Simulation summary

tritellurium dichloride (Te3Cl2) [P2_1/c, monoclinic]; r2SCAN+rVV10; energy above the convex hull 0.0 meV/atom; cohesive energy per atom 2.45 eV atom⁻¹; density 4.88 g/cm3; ΔE_f with SOC -0.421 eV atom⁻¹ [experiment: density = 4.9 g/cm³ (single crystal, observed density, direct density measurement), formation enthalpy = -154 kJ/mol, or -0.319 eV/atom (298 K, e.m.f. of galvanic cells)]